Simulation summary

compound, theory, remark, log10 of the forward rate constant in s⁻¹ at 200 °C, log10 of the forward rate constant in s⁻¹ at 300 °C, log10 of the forward rate constant in s⁻¹ at 400 °C, "log10 of the reverse rate coefficient in s⁻¹ per surface site at 300 °C, for unit coverages of the reacting species"
elementary step SiHCH3* + * → CH3* + SiH* on Co(0001), harmonic transition-state theory on rev-vdW-DF2, this method missed its lab check on barriers, 0.3, 2.4, 3.8, 7.1